1. Zr₈Bi (100) surface (space group Cmcm): r²SCAN surface formation energy 1.5 J/m2
2. LaMg₂H₇ (001) surface (space group P4₁2₁2): r²SCAN surface formation energy 0.7 J/m2
3. half-Heusler ScRhTe (210) surface: r²SCAN surface formation energy 1.2 J/m2
4. HgIn₂Te₂ (110) surface (space group Ibam), different surface termination: r²SCAN (remark: perhaps lowered by a distortion) surface formation energy 0.1 J/m2
5. Mn3Pd7 (space group C2/m), (201) surface: r²SCAN surface formation energy 1.7 J/m2
6. Ta₃Nb₂B₆ (001) surface (space group Amm2): r²SCAN surface formation energy 3.7 J/m2
7. La5Ge6 (space group Cmmm), (111) surface: r²SCAN surface formation energy 0.8 J/m2
8. LiPbCl3 (space group R3c), (10-11) surface: r²SCAN+rVV10 surface formation energy 0.4 J/m2